Calculated properties

compound  space group  system  theory  net magnetic moment μ [Bohr magnetons per atom]
FeNi₆ (11-20)  #148  9.8 Å thin film  r2SCAN+rVV10  1.07
FeCoNi₄ (110)  #25  6.0 Å thin film  DFT-r2SCAN  1.32